Simulation summary

formula & system & theory & remark & result \\
\hline
Rh at the coincidence-site-lattice interface Cu(111)/bcc Ta(110) & areal solute density 1/0.78 nm⁻², commensurate 14:10 surface cells, θ = 10.2°, ε(Ta) = 3.1%, -2.7% & r²SCAN & not checked against measurements; an idealized interface, with no sites tried inside the Ta; the conductor would break within itself first & solute segregation energy from a bulk Cu substitutional site to the Ta fracture surface (negative = favourable) -1.04 eV \\
Ta at the Cu(001)/TiN(001) coincidence interface & Γ = 1/0.83 atoms/nm², 13:9 interface supercell, twisted by 33.7°, TiN lattice strained 1.5% and 1.5% & r²SCAN & not checked against measurements; an idealized interface, with no sites tried inside the TiN & surface segregation energy E$_{seg}$^surf relative to substitution in bulk Cu, solute on the Cu fracture surface (negative if bound) 0.34 eV \\
In at the Σ9 (111)/(-1-15)[1-10] asymmetric tilt grain boundary in fcc Cu & one solute atom per 1.00 nm² & r²SCAN & not checked against measurements & free-surface segregation energy, ΔE$_{seg}$^FS, relative to substitutional solute in bulk Cu, with the solute where cleavage leaves it (negative = segregation favored) -1.23 eV \\
Co at the Cu(111)/Al-terminated wurtzite AlN(0001) coincidence interface & Γ = 1/0.72 atoms/nm², 13:9 interface supercell, twisted by 13.9°, AlN lattice strained -2.2% and -2.2% & r²SCAN & not checked against measurements; an idealized interface, with no sites tried inside the AlN; the host has moments that may be an artifact; the conductor would break within itself first & surface segregation energy E$_{seg}$^surf relative to substitution in bulk Cu, solute on the Cu fracture surface (negative if bound) 0.01 eV \\
W-segregated Cu(111)/3C-SiC($\bar{1}$$\bar{1}$$\bar{1}$) coincidence interface, C-terminated & Γ = 1/0.72 atoms/nm², 13:9 interface supercell, twisted by 13.9°, SiC lattice strained -1.4% and -1.4% & r²SCAN & not checked against measurements; an idealized interface, with no sites tried inside the SiC & surface segregation energy E$_{seg}$^surf relative to substitution in bulk Cu, solute on the Cu fracture surface (negative if bound) -0.16 eV \\